AsNbZr (I4/mmm, tetragonal), +1.6% (001) biaxial strain, out-of-plane dimension fixed by DFT-PBEsol (remark: without LO-TO splitting) => highest-frequency Γ mode without LO–TO splitting 267 cm^-1
CdIn2N4Sn (I-42m, tetragonal) by DFT-r2SCAN => lowest zone-center optical phonon frequency (negative if imaginary) 110.1 cm^-1
Ba2HgNi (R3m, rhombohedral) by DFT-PBEsol => Debye temperature derived from elastic moduli 83.51 K
CuPtScZn (F-43m, cubic) by DFT-r2SCAN => cell volume per atom 15.3 Å^3/atom
Cl4In3O4V (Fmm2, orthorhombic) by rVV10 => G_H 23.89 GPa, Hill Young's modulus E_H 59.51 GPa, largest local magnetic moment (spin contribution) 1.561 μB, Poisson's ratio (Voigt–Reuss–Hill average) 0.245
HfTaTi4 (C2/m, monoclinic) by HSE12s => average DOS within approximately ±0.4 eV of the Fermi level 0.825 states/eV per atom
Nb2Ni (Fmmm, orthorhombic) by DFT-HSE06 => lowest zone-center optical phonon frequency (negative if imaginary) 131.9 cm^-1
AuZn2Zr (Fm-3m, cubic) by WC => average DOS within approximately ±0.2 eV of the Fermi level 0.503 states/eV per atom, mean Fermi velocity ⟨v_F⟩ 4.440 10⁵ m/s